m-ZrO2 (-101) slab in vacuum (P21/c, 8 cation layers), with 1 × (O replaced by 2 Cl) on each face per 35 Å² cell by one-shot HSE06 on r2SCAN+rVV10 orbitals and geometries (remark: not checked against measurements; the k-mesh can miss a band edge) -> average bulk-based EA of the two surfaces 4.42 eV